Q: What does r2SCAN give for orthorhombic ScIn (Cmcm, orthorhombic)?
A: The Sc 3d PDOS at EF (states/eV/Sc atom) is 0.95, the In 5s PDOS at EF (states/eV/In atom) is 0.035 and the In 5p PDOS at EF (states/eV/In atom) is 0.27.

Q: What does r2SCAN give for Sc4PNS2 (P2/m)?
A: The Sc 3d PDOS at EF (states/eV/Sc atom) is 0.58, the P 3p PDOS at EF (states/eV/P atom) is 0.066, the N 2p PDOS at EF (states/eV/N atom) is 0.045 and the S 3p PDOS at EF (states/eV/S atom) is 0.067.

Task: estimate the r2SCAN result for V5Ge3 (P63/mcm).
Answer: V 3d PDOS at EF (states/eV/V atom) 1.01, Ge 4s PDOS at EF (states/eV/Ge atom) 0.011 and Ge 4p PDOS at EF (states/eV/Ge atom) 0.067

Q: What does r2SCAN give for ScMoAl (Amm2)?
A: The Sc 3d PDOS at EF (states/eV/Sc atom) is 0.76, the Mo 4d PDOS at EF (states/eV/Mo atom) is 0.82 and the Al 3p PDOS at EF (states/eV/Al atom) is 0.26.

Task: estimate the r2SCAN result for monoclinic Pd6Si5 (P21/m, monoclinic).
Answer: Pd 4d PDOS at EF (states/eV/Pd atom) 0.12 and Si 3p PDOS at EF (states/eV/Si atom) 0.20

Q: What does r2SCAN give for orthorhombic Tb3Au3Ga8 (Immm, orthorhombic)?
A: The Tb 5d PDOS at EF (states/eV/Tb atom) is 0.47, the Au 5d PDOS at EF (states/eV/Au atom) is 0.084, the Ga 4s PDOS at EF (states/eV/Ga atom) is 0.041 and the Ga 4p PDOS at EF (states/eV/Ga atom) is 0.11.

Task: estimate the r2SCAN result for Gd2Sc2Ge2C (I4/mmm).
Answer: Gd 5d PDOS at EF (states/eV/Gd atom) 0.13, Gd 4f PDOS at EF (states/eV/Gd atom) 0.007, Sc 3d PDOS at EF (states/eV/Sc atom) 0.061, Ge 4s PDOS at EF (states/eV/Ge atom) 0.001, Ge 4p PDOS at EF (states/eV/Ge atom) 0.022 and C 2p PDOS at EF (states/eV/C atom) 0.017

Q: What does r2SCAN give for tetragonal BaPt6Sb4 (I-42m, tetragonal)?
A: The Ba 5d PDOS at EF (states/eV/Ba atom) is 0.36, the Pt 5d PDOS at EF (states/eV/Pt atom) is 0.29, the Sb 5s PDOS at EF (states/eV/Sb atom) is 0.069 and the Sb 5p PDOS at EF (states/eV/Sb atom) is 0.38.

Q: What does r2SCAN give for tetragonal niobium phosphide (I41md, tetragonal)?
A: The Nb 4d PDOS at EF (states/eV/Nb atom) is 0.093 and the P 3p PDOS at EF (states/eV/P atom) is 0.012.

Q: What does r2SCAN give for tetragonal ZrNbIn2 (P4/mmm, tetragonal)?
A: The Zr 4d PDOS at EF (states/eV/Zr atom) is 0.57, the Nb 4d PDOS at EF (states/eV/Nb atom) is 0.85, the In 5s PDOS at EF (states/eV/In atom) is 0.009 and the In 5p PDOS at EF (states/eV/In atom) is 0.11.

Task: estimate the r2SCAN result for trigonal ZrCo8Zn3 (P3m1, trigonal).
Answer: Zr 4d PDOS at EF (states/eV/Zr atom) 0.55, Co 3d PDOS at EF (states/eV/Co atom) 0.98 and Zn 3d PDOS at EF (states/eV/Zn atom) 0.014

Q: What does r2SCAN give for Cu6AuZn2 (C2/m)?
A: The Cu 3d PDOS at EF (states/eV/Cu atom) is 0.084, the Au 5d PDOS at EF (states/eV/Au atom) is 0.072 and the Zn 3d PDOS at EF (states/eV/Zn atom) is 0.007.

Q: What does r2SCAN give for hexagonal Mg6RhSn2 (P-62m, hexagonal)?
A: The Rh 4d PDOS at EF (states/eV/Rh atom) is 0.32, the Sn 5s PDOS at EF (states/eV/Sn atom) is 0.037 and the Sn 5p PDOS at EF (states/eV/Sn atom) is 0.67.

Q: What does r²SCAN+rVV10 give for tetragonal La5Al4Br4 (I4/mcm, tetragonal)?
A: The La 5d PDOS at EF (states/eV/La atom) is 0.90, the La 4f PDOS at EF (states/eV/La atom) is 0.097, the Al 3p PDOS at EF (states/eV/Al atom) is 0.18 and the Br 4p PDOS at EF (states/eV/Br atom) is 0.039.

Task: estimate the r2SCAN result for YbBe2Si2 (P4/nmm).
Answer: Yb 5d PDOS at EF (states/eV/Yb atom) 0.12, Yb 4f PDOS at EF (states/eV/Yb atom) 0.41 and Si 3p PDOS at EF (states/eV/Si atom) 0.14

Q: What does r2SCAN give for LaPdZnAl2 (Imm2)?
A: The La 5d PDOS at EF (states/eV/La atom) is 1.06, the La 4f PDOS at EF (states/eV/La atom) is 0.088, the Pd 4d PDOS at EF (states/eV/Pd atom) is 0.21, the Zn 3d PDOS at EF (states/eV/Zn atom) is 0.012 and the Al 3p PDOS at EF (states/eV/Al atom) is 0.44.

Task: estimate the r2SCAN result for Pd7Pt2In3 (Fmmm).
Answer: Pd 4d PDOS at EF (states/eV/Pd atom) 0.29, Pt 5d PDOS at EF (states/eV/Pt atom) 0.64, In 5s PDOS at EF (states/eV/In atom) 0.067 and In 5p PDOS at EF (states/eV/In atom) 0.27

Task: estimate the r2SCAN result for tetragonal CoSi4 (I4/mmm, tetragonal).
Answer: Co 3d PDOS at EF (states/eV/Co atom) 0.26 and Si 3p PDOS at EF (states/eV/Si atom) 0.16

Task: estimate the r2SCAN result for trigonal ZrNbSnC (P-3m1, trigonal).
Answer: Zr 4d PDOS at EF (states/eV/Zr atom) 0.44, Nb 4d PDOS at EF (states/eV/Nb atom) 0.61, Sn 5s PDOS at EF (states/eV/Sn atom) 0.031, Sn 5p PDOS at EF (states/eV/Sn atom) 0.21 and C 2p PDOS at EF (states/eV/C atom) 0.077

Task: estimate the r²SCAN+rVV10 result for rhombohedral Ba3La3YSe8 (R-3m, rhombohedral).
Answer: Ba 5d PDOS at EF (states/eV/Ba atom) 0.50, La 5d PDOS at EF (states/eV/La atom) 0.78, La 4f PDOS at EF (states/eV/La atom) 0.099, Y 4d PDOS at EF (states/eV/Y atom) 0.26 and Se 4p PDOS at EF (states/eV/Se atom) 0.037

Q: What does r2SCAN give for orthorhombic La2Ir2Ga (Immm, orthorhombic)?
A: The La 5d PDOS at EF (states/eV/La atom) is 0.56, the La 4f PDOS at EF (states/eV/La atom) is 0.090, the Ir 5d PDOS at EF (states/eV/Ir atom) is 0.42, the Ga 4s PDOS at EF (states/eV/Ga atom) is 0.065 and the Ga 4p PDOS at EF (states/eV/Ga atom) is 0.68.

Task: estimate the r2SCAN result for tetragonal RuRh2In4 (I4/mmm, tetragonal).
Answer: Ru 4d PDOS at EF (states/eV/Ru atom) 0.55, Rh 4d PDOS at EF (states/eV/Rh atom) 0.64, In 5s PDOS at EF (states/eV/In atom) 0.030 and In 5p PDOS at EF (states/eV/In atom) 0.23

Q: What does r2SCAN give for cubic YHg (Pm-3m, cubic)?
A: The Y 4d PDOS at EF (states/eV/Y atom) is 1.01 and the Hg 5d PDOS at EF (states/eV/Hg atom) is 0.032.

Task: estimate the r2SCAN result for Sc2RuAl3 (R-3m).
Answer: Sc 3d PDOS at EF (states/eV/Sc atom) 0.86, Ru 4d PDOS at EF (states/eV/Ru atom) 0.92 and Al 3p PDOS at EF (states/eV/Al atom) 0.28

Task: estimate the r2SCAN result for orthorhombic Ta5W3 (Cmmm, orthorhombic).
Answer: Ta 5d PDOS at EF (states/eV/Ta atom) 0.79 and W 5d PDOS at EF (states/eV/W atom) 0.74

Q: What does r2SCAN give for WFePt6 (C2/m)?
A: The W 5d PDOS at EF (states/eV/W atom) is 0.88, the Fe 3d PDOS at EF (states/eV/Fe atom) is 0.70 and the Pt 5d PDOS at EF (states/eV/Pt atom) is 0.44.

Task: estimate the r2SCAN result for monoclinic Y2RhAl (P21/m, monoclinic).
Answer: Y 4d PDOS at EF (states/eV/Y atom) 0.88, Rh 4d PDOS at EF (states/eV/Rh atom) 0.30 and Al 3p PDOS at EF (states/eV/Al atom) 0.73

Task: estimate the r2SCAN result for tetragonal CaPd9Sb2 (P4/mmm, tetragonal).
Answer: Ca 3d PDOS at EF (states/eV/Ca atom) 0.085, Pd 4d PDOS at EF (states/eV/Pd atom) 0.20, Sb 5s PDOS at EF (states/eV/Sb atom) 0.041 and Sb 5p PDOS at EF (states/eV/Sb atom) 0.38

Q: What does r2SCAN give for rhombohedral Er4YAl15 (R-3m, rhombohedral)?
A: The Er 5d PDOS at EF (states/eV/Er atom) is 0.42, the Y 4d PDOS at EF (states/eV/Y atom) is 0.35 and the Al 3p PDOS at EF (states/eV/Al atom) is 0.18.

Q: What does r2SCAN give for tetragonal YbNi4P2 (P42/mnm, tetragonal)?
A: The Yb 5d PDOS at EF (states/eV/Yb atom) is 0.42, the Yb 4f PDOS at EF (states/eV/Yb atom) is 1.18, the Ni 3d PDOS at EF (states/eV/Ni atom) is 0.76 and the P 3p PDOS at EF (states/eV/P atom) is 0.42.

Task: estimate the r2SCAN result for Sr4CdTl3 (I4/mmm).
Answer: Sr 4d PDOS at EF (states/eV/Sr atom) 0.43, Cd 4d PDOS at EF (states/eV/Cd atom) 0.008, Tl 6s PDOS at EF (states/eV/Tl atom) 0.043 and Tl 6p PDOS at EF (states/eV/Tl atom) 0.76

Q: What does r2SCAN give for orthorhombic Pd5AuAs2 (Immm, orthorhombic)?
A: The Pd 4d PDOS at EF (states/eV/Pd atom) is 0.32, the Au 5d PDOS at EF (states/eV/Au atom) is 0.11, the As 4s PDOS at EF (states/eV/As atom) is 0.065 and the As 4p PDOS at EF (states/eV/As atom) is 0.51.